First-principles data

formula  symmetry  case  method  magnetic moment [μB per atom]
BaSc2FeO6  R-3  -  WC  0.20
hexagonal triuranium octaoxide  -  -  HSE06 hybrid DFT  0.18
CoAgRu6  P2/m  -  r2SCAN meta-GGA  0.26
CoPdFe6Pt2Ni6  Cm  -  SOGGA11  1.39
YMnNiGe2  I-4m2  -  GAM  0.82
W2CoPtNi2  P4mm  -  HLE17  0.30
YMnFeSi2  F222  ordered variant in I-4m2  optPBE-vdW  0.54
langasite-type Ba3Fe3Si2TaO14  -  parallel spin configuration  PBEsol+U  0.65
NiOBr  Pmmn  with the lattice vectors of TiOBr  HSE06 hybrid DFT  0.33
Fe2Pd3Ni  C2/m  -  DFT (PBEsol)  1.28
MnAs2O6  P-31m  UUD spin structure  LDA (VWN)+U  0.19
Mn2MoN  R3m  (11-20) in-plane biaxial strain of +2%  HSE06 hybrid DFT  1.30